gas-phase reaction Si(CH3)3(N(CH3)2) + Si(NH2)4 → Si(CH3)3(NH2) + Si(NH2)3(N(CH3)2), second reactant: a molecular model of an amino group; surface modeled: silicon nitride
functional: PBE0-D3(BJ)//ωB97X-D3(BJ)
remark: not checked against measurements
TS enthalpy at 298 K relative to separated reactants (singlet pathway, step 1 of 2): 108.9 kJ mol⁻¹

amorphous In-Ga-Zn oxide (In:Ga:Zn = 2:1:2), O atom (bonded to 1 In, 1 Ga and 1 Zn; 2.68 Å from the defect) at an O vacancy holding one H (charge +1; as H on metal; the missing O was bonded to 3 In and 1 Zn; nearest metals Zn at 1.8 Å, In at 2.2 Å, In at 2.4 Å, In at 2.6 Å and In at 3.2 Å)
functional: LAK on r2SCAN geometries
remark: such values missed their lab check; a learned potential made the glass
¹⁷O quadrupolar coupling constant C_Q: 4.62 MHz